First-principles data

Within DFT (PBEsol), Pca2₁ HfO2 (epitaxially strained to the (011) plane of the polar phase at -3% biaxial strain, in its own lowest-energy orientation) (remark: not checked against measurements) is found to have a theoretical E_gap of 4.3 eV.
Within DFT (LDA), a 4-layer stack of BN in Ab Ba Ac Ca stacking (atomic planes listed from the bottom, A/B/C for anions and a/b/c for cations) (remark: not checked against measurements) is found to have a theoretical E_gap of 4.0 eV.